{"compound": "wurtzite beryllium monoxide", "system": "-2.25% uniaxial strain along [0001]", "method": "PBEsol", "remark": "without LO-TO splitting", "highest phonon wavenumber at q = 0 (without LO–TO splitting) [cm⁻¹]": 880, "experiment": "unstrained BeO (bromellite, P63mc): highest zone-centre phonon = 1097 cm⁻¹ (Raman)"}
{"compound": "W2Mo", "space_group": "Cmmm", "method": "AM05", "volume [Å³ per atom]": 15.4}